First-principles data

Sc2Pt3Si2 (Pbam), wavelength: 633, thickness: 10; r2SCAN meta-GGA; chroma in the L*a*b* color space 5; integrated solar absorptance A_sol of an optically flat surface 51 %; visible light transmittance of a 10 nm thick film 19 %; hyperbolic bandwidth 0.02 eV